Simulation summary

| formula | symmetry | case | functional | remark | result |
|---|---|---|---|---|---|
| PTe2Y3 (001) | C2/m | top layer half a layer of Te, then 3 Y | r²SCAN+rVV10 | - | outward shift δz of outer Te atoms with respect to mid-slab -0.02 Å |
| As2CaO6 | P-31m | Cl on the O site | r²SCAN with HSE06 band edges | - | unpaired electron count at charge +1 0.00; unpaired electron count at charge 0 1; unpaired electron count at charge -1 0.00 |
| orthorhombic disilicon dinitride oxide | - | Na interstitial migration, q=+1 | DFT-HSE06 | this method missed its lab check | ΔEm ([0 0 1] direction) 0.51 eV |
| CCa4N4 | Pnma | Cu interstitial | r²SCAN with HSE06 band edges | further charges may be stable | transition level ε(−1/−3) measured from the VBM 2.55 eV; transition level ε(−1/−3) measured down from the CBM 0.24 eV |
| As2SeS2 | P21/c | N on Se's site | DFT-HSE06 | - | transition level ε(+1/0) measured from the VBM 0.34 eV; transition level ε(+1/0) measured down from the CBM 1.45 eV; transition level ε(0/−1) measured from the VBM 0.62 eV; transition level ε(0/−1) measured down from the CBM 1.17 eV |
| In3AsSe6 | P-1 | F on Se's site, site 2i at 0.26 0.95 0.09, in the growth that favours it most | r²SCAN+rVV10 with HSE06 band edges | - | midgap formation energy 0.69 eV |
| α-silver gallium oxide | R-3m | C on the O site, in equilibrium with the host's decomposition products | r²SCAN with HSE06 band edges | further charges may be stable | formation energy (charge -2, Fermi level at VBM) 12.45 eV |
| Ba2SnTe5 (011) | Pnma | top layer Ba, then 2 Te | r²SCAN+rVV10 | - | outward shift δz of outer Ba atoms with respect to mid-slab -0.37 Å |
| T-yttrium tantalate (001) | - | top layer 2 O, then YTa | DFT-r2SCAN | - | surface formation energy 1.05 J/m^2 |
| Ag3P7Sn (100) | P2_1/m | top layer Ag2Sn, then 3 P | DFT-r2SCAN | - | computed surface gap 0.00 eV |
| GST124 | R3m | Ge-on-Sb antisite defect, 3a site at (0, 0, 0.57) | DD-RSH-CAM | - | transition level ε(0/−1) measured from the VBM 0.00 eV; transition level ε(0/−1) measured down from the CBM 0.34 eV |
| NaNd3GeS7 | P63 | (11-20) surface, ending in half a plane of Na2Ge2S2 over 2 S, from the bulk band edges | DFT-HSE06 | 4f levels left out | valence band maximum below the vacuum level 5.78 eV |
| Al3As5Ba3 | R-3c | vacant As site, 18e site (0.63, 0, 0.25) | DFT-HSE06 | further charges may be stable | transition level ε(+3/+1) measured from the VBM 0.07 eV; transition level ε(+3/+1) measured down from the CBM 1.87 eV; transition level ε(+1/0) measured from the VBM 1.43 eV; transition level ε(+1/0) measured down from the CBM 0.52 eV; transition level ε(0/−1) measured from the VBM 1.53 eV; transition level ε(0/−1) measured down from the CBM 0.42 eV |
| Ba5N6Si2 | P2_12_12_1 | vacant Ba site, 4a site at (0.17, 0.74, 0.23) | r²SCAN with HSE06 band edges | - | unpaired electron count at charge -1 1; unpaired electron count at charge -2 0.00 |
| As2Co2Eu (101) | I4/mmm | top layer half a layer of Eu, then Co | DFT-r2SCAN | - | outward shift δz of outer Eu atoms with respect to mid-slab -0.17 Å |
| AgGaMg2Te4 | I-42m | Si on the Ga site | r²SCAN+rVV10 with HSE06 band edges | - | zero-phonon transition energy for hole capture by the q = 0 defect 1.58 eV; Franck–Condon shift for hole capture at charge 0 0.30 eV; mean phonon energy of the q → q + 1 hole-capture transition with q = 0 20 meV; lower bound on the Huang–Rhys factor S for hole capture in charge state 0 14.9; classical hole capture barrier from the configuration coordinate diagram (initial charge 0) 1.35 eV; luminescence peak if a centre of charge 0 captures a hole radiatively 1.28 eV |